Simulation summary

Formula  Case  Theory  Remark  Stable charge state at the VBM of amorphous InGaZn4O7 [e]  Stable charge state at the CBM of amorphous InGaZn4O7 [e]
an O vacancy with added N near the interface of amorphous HfO2 on amorphous InGaZn4O7  6.7 Å into the amorphous InGaZn4O7 from interface 1  TASK  one site in one model; shallow levels aren't counted; includes a wider rearrangement of the stack  3  -1
Zn vacancy with added 2 H near the interface of amorphous Al2O3 on amorphous InGaZn4O7  2.4 Å into the amorphous InGaZn4O7 from interface 1  HISS  one site in one model; shallow levels aren't counted  1  0.00